- Gd3Au3Bi4 in I-43d: r2SCAN+rVV10 formation energy per atom -0.8 eV atom⁻¹
- Ti4Mo in I4/m: r2SCAN formation energy per atom 0.0 eV atom⁻¹
- CsPrSiTe4 in P21/m: r2SCAN+rVV10 formation energy per atom -1.0 eV atom⁻¹
- Rb2CaBe2Se4 in C2/m: r2SCAN+rVV10 formation energy per atom -1.4 eV atom⁻¹